DFT results

* MgY2Ni4Si3 [P-4m2], +1.5% biaxial strain in the (110) plane: GGA-PBEsol D(E) averaged from about 0.2 eV below to about 0.2 eV above EF 0.678 states/eV per atom, elastic strain energy 4.123 meV atom⁻¹, average in-plane stress (σxx + σyy)/2 (tensile > 0) 2.879 GPa
* Hf3S2Te4 [P3m1]: MS-PBEl D(E) averaged from about 0.2 eV below to about 0.2 eV above EF 0.165 states/eV per atom